First-principles data

| crystal | symmetry | theory | absorption of a small sphere in water (400 to 700 nm) [μm²/μm³] | absorption of a small sphere in water (700 to 1350 nm) [μm²/μm³] |
|---|---|---|---|---|
| RhCuTe4 | P2/m, monoclinic | r2SCAN+rVV10 | 16 | 4.0 |
| Au2AgMg | Fm-3m, cubic | r2SCAN | 18 | 1.7 |
| La6Ag5 | Immm | r2SCAN | 28 | 7.2 |
| HfSrP2 | R3m, rhombohedral | r2SCAN | 16 | 3.8 |
| Mg2NiZn2 | C2/c | r2SCAN | 12 | 3.7 |
| Al5Cr | R-3c, rhombohedral | r2SCAN | 7.1 | 2.5 |
| Ta2SiH | I4/mcm | r2SCAN | 11 | 6.0 |
| SnMoHf | I4mm, tetragonal | r2SCAN | 8.7 | 2.6 |
| YZrMo4 | F-43m | r2SCAN | 9.8 | 3.1 |
| Co2TaMg | P4/mmm, tetragonal | r2SCAN | 11 | 5.1 |
| Ag3MgBa2As4 | P-4m2, tetragonal | r2SCAN | 11 | 12 |
| Sr3Rh4Sn13 | Pm-3n | r2SCAN | 13 | 4.5 |